orthorhombic ZrZnInAl in Pmmm, No. 47 | DFT-LDA | enthalpy of formation: -0.41 eV/atom
tetragonal Li2ZnAsS4 in I-42m, No. 121 | DFT (r2SCAN) | enthalpy of formation: -0.79 eV/atom
trigonal Y3CuZn2 in P-3m1, No. 164 | SOGGA | enthalpy of formation: -0.28 eV/atom
monoclinic InAlTe3 in Cc, No. 9 | DFT (r2SCAN) | enthalpy of formation: -0.51 eV/atom
tetragonal Al5P2Sb3 in I-4m2, No. 119 | r²SCAN+D4 (remark: doubtful: it includes the strain energy of another functional's geometry) | enthalpy of formation: -0.36 eV/atom
V2Mo in P-3m1 | RPA@r²SCAN | enthalpy of formation: -0.09 eV/atom
Ca2AlBiO6 in R3 | r²SCAN+D3(BJ)-ATM (remark: doubtful: it includes the strain energy of another functional's geometry) | enthalpy of formation: -2.54 eV/atom
tetragonal Al4N3P in I-42m, No. 121 | MACE-MPA-0 (machine-learned potential) | enthalpy of formation: -1.04 eV/atom
cubic MoFeCoSi in F-43m, No. 216 | DFT (r2SCAN) | enthalpy of formation: -0.11 eV/atom
monoclinic Ge5Si3C6 in Cm, No. 8 | WC (remark: doubtful: it includes the strain energy of another functional's geometry) | enthalpy of formation: 0.45 eV/atom
hexagonal Hg3STe2 in P63mc, No. 186 | hybrid DFT (HSE06) (remark: doubtful: it includes the strain energy of another functional's geometry) | enthalpy of formation: -0.21 eV/atom
cubic Ag3Pd in Pm-3m, No. 221 | PET-OMAD-S (machine-learned potential) | enthalpy of formation: -0.04 eV/atom
tetragonal Hf4IrAu in P4/mmm, No. 123 | WC (remark: doubtful: it includes the strain energy of another functional's geometry) | enthalpy of formation: -0.56 eV/atom
CsKNa2Se2 in P4mm | DFT (r2SCAN) | enthalpy of formation: -1.30 eV/atom
cubic LaOH in F-43m, No. 216 | RPA@r²SCAN | enthalpy of formation: -2.32 eV/atom
orthorhombic LaRuNi in Imma, No. 74 | DFT (PBEsol) | enthalpy of formation: -0.25 eV/atom
tetragonal BaAl2Te4 in I422, No. 97 | PBEsol+D3(BJ) | enthalpy of formation: -0.84 eV/atom
orthorhombic Mo2B3 in Imm2, No. 44 | AM05 | enthalpy of formation: -0.45 eV/atom
orthorhombic CdHg2Zn2Se5 in Imm2, No. 44 | DFT-LDA (remark: doubtful: it includes the strain energy of another functional's geometry) | enthalpy of formation: -0.43 eV/atom
tetragonal YAsO2F2 in P-4m2, No. 115 | optB88-vdW | enthalpy of formation: -2.80 eV/atom
InGa5PBi5 in P3m1 | hybrid DFT (HSE06) | enthalpy of formation: -0.02 eV/atom
rhombohedral MgHg2Zn2Te5 in R3m, No. 160 | PET-MAD-S 1.6 (machine-learned potential) | enthalpy of formation: -0.52 eV/atom
hexagonal Sc4C2SSe in P-6m2, No. 187 | DFT (PBEsol) | enthalpy of formation: -1.33 eV/atom
KRb2Ag3Sb2 in R-3m | DFT (PBEsol) | enthalpy of formation: -0.29 eV/atom
tetragonal Fe2Pd3Au in P4/mmm, No. 123 | hybrid DFT (HSE06) | enthalpy of formation: -0.32 eV/atom
orthorhombic IrSiGe in Pmn21, No. 31 | DFT-LDA | enthalpy of formation: -0.38 eV/atom
cubic ScNiAs in F-43m, No. 216 | DFT-LDA | enthalpy of formation: -1.10 eV/atom
tetragonal Ti2MoPd in P4/mmm, No. 123 | hybrid DFT (HSE06) | enthalpy of formation: -0.47 eV/atom
cubic ZrNiCuAl in F-43m, No. 216 | DFT-LDA | enthalpy of formation: -0.53 eV/atom
TiZr3SSe7 in P3m1 | rVV10 | enthalpy of formation: -1.29 eV/atom
Cs2Ge2TeSeS4 in P1 | DFT (PBEsol) | enthalpy of formation: -0.61 eV/atom
BaLa2Fe in R3m | MACE-MPA-0 (machine-learned potential) | enthalpy of formation: 0.15 eV/atom